Calculated properties

1. Rb2KInBr4 (P2/m): MACE-MPA-0 (machine-learned potential) bulk modulus 13 GPa
2. tetragonal TaRhPtMn (I-4m2): optB88-vdW D(E) averaged from about 0.4 eV below to about 0.4 eV above E_F 0.735 states/eV per atom, maximum local spin moment 2.612 μ_B